Computed values

| compound | space group | case | method | remark | relaxed ΔW_sep per N atom (bulk-to-surface E_seg, negative if embrittling) [eV] | relative change in relaxed W_sep vs. the pure crystal [%] | relaxed work of separation W_sep (both surfaces combined) [J m-2] |
|---|---|---|---|---|---|---|---|
| Si | Fd-3m, cubic | (111) cleavage through a layer of interstitial N, 1.95 N atoms/nm² (1 per 4 primitive surface cells), charge-neutral supercell, cleaved between atomic layers 2.36 Å apart | r2SCAN | not checked against measurements; may depend on the slab's thickness; less certain, as the guest may lift the face's reconstruction | -1.57 | -16.2 | 2.54 |
| Cu | Fm-3m, cubic | (111) cleavage through a layer of interstitial N, 4.52 N atoms/nm² (1 per 4 primitive surface cells), charge-neutral supercell, cleaved between atomic layers 2.06 Å apart | r2SCAN+rVV10 on r2SCAN geometries | not checked against measurements | -0.69 | -13.4 | 3.23 |